First-principles data

Formula & Symmetry & Functional & Result \\
\hline
hexagonal Sc₅Sn₃P & P6₃/mcm, No. 193 & r²SCAN & net spin moment 0.00 μB per atom \\
C8H20N6NiS2 & P-1 & r²SCAN+rVV10 & shear modulus 5.9 GPa; Young's modulus of elasticity 15.8 GPa; Poisson's ratio 0.33; mass density 1.66 g/cm³; bulk modulus under hydrostatic loading 14.4 GPa; A^U 11 \\